| formula | system | method | remark | change in the ferromagnetic slab's spin moment on coating [μB per molecule] |
|---|---|---|---|---|
| clean nickel (111) surface | ordered monolayer of the phosphonic acid C6H7O3P (R-PO(OH)2 → RPO3H* + ½ H2, R = phenyl), 3.21 molecules/nm², 1 per cell | r²SCAN+rVV10 on rev-vdW-DF2 geometries | not checked against measurements; uncertain by about 0.2 μB | 0.0 |